Calculated properties

Formula  Space group  Functional  Shortest N–H bond length [Å]  Shortest B–H bond length [Å]  Shortest Na–H bond length [Å]
NaBNH5  Pbca  r²SCAN+rVV10  1.02  1.24  2.29